Simulation summary

- Th2VN3 (Immm): r2SCAN formation energy -1.69 eV per atom
- Cs2ZnO2 (Ibam): HSEsol formation energy -1.31 eV per atom
- Pd3Bi5Te (I4mm): PBEsol formation energy -0.20 eV per atom
- Sb3AsO6 (P-1): r2SCAN+rVV10 formation energy -1.40 eV per atom
- LiCuSb2Te4 (R3m): r2SCAN formation energy -0.28 eV per atom
- Nd2Zn5Ge4 (Amm2): r2SCAN formation energy -0.37 eV per atom
- KInAs4 (Pnma): r2SCAN formation energy -0.35 eV per atom
- CuInGe2N4 (I-4): r2SCAN+rVV10 formation energy -0.13 eV per atom
- MgMoO4 (P2_1/m): r2SCAN+U formation energy -2.39 eV per atom; vs expt.: MgMoO4 (C2/m): formation enthalpy = -329.9 kcal/mol (298 K)
- In7Ir9S24 (R3): r2SCAN+rVV10 formation energy -0.58 eV per atom
- LiSr6CoTa4O18 (P-3): r2SCAN+rVV10 formation energy -3.16 eV per atom
- Cu5S2Cl3 (P3m1): r2SCAN formation energy -0.49 eV per atom
- Ba3Ir (Cmcm): optB86b-vdW formation energy -0.17 eV per atom
- IrSbTe (P213): SCAN formation energy -0.51 eV per atom
- SiP (P4_2/m): r2SCAN formation energy -0.12 eV per atom; vs expt.: SiP (Cmc21): formation enthalpy = -62 kJ/mol (298 K, relative to white phosphorus)
- Mg3Mn5O4(BO3)4 (P1): r2SCAN+U formation energy -2.54 eV per atom
- ThSn2N (Cmcm): r2SCAN+rVV10 formation energy -0.95 eV per atom
- NiZnGa (Cmcm): r2SCAN formation energy -0.18 eV per atom
- Sr2AuSi3 (Fmmm): r2SCAN formation energy -0.69 eV per atom
- Cu2GeO3 (Pnma): r2SCAN formation energy -1.06 eV per atom
- Ba4Bi2HgZnO12 (R-3): r2SCAN formation energy -1.78 eV per atom
- Hf2N2Te (P6_3/mmc), without spin polarization: r2SCAN formation energy -1.63 eV per atom
- La4MgAl2SiO12 (R-3): r2SCAN formation energy -3.48 eV per atom
- Sc3SiSe2 (Immm): PBEsol formation energy -1.43 eV per atom
- Mo2N (Pnnm), no spin: r2SCAN formation energy -0.30 eV per atom; vs expt.: Mo2N (phase not stated): formation enthalpy = -19.5 kcal/mol (298.15 K, combustion calorimetry)
- KNdO2 (P6_3/mmc): r2SCAN+rVV10 formation energy -2.88 eV per atom
- Cs2Hf3O6(O2) (P2_1/m): r2SCAN0 formation energy -3.00 eV per atom
- CoNiH2 (Pmma): r2SCAN formation energy 0.09 eV per atom
- LiAuGe2Cl6 (R-3): r2SCAN formation energy -1.06 eV per atom
- LiRu7Rh4 (P3m1): PBEsol formation energy -0.01 eV per atom
- LiVS2 (P-3m1): r2SCANh formation energy -1.49 eV per atom
- CuGa2AsS2 (I-4m2): r2SCAN+rVV10 formation energy -0.58 eV per atom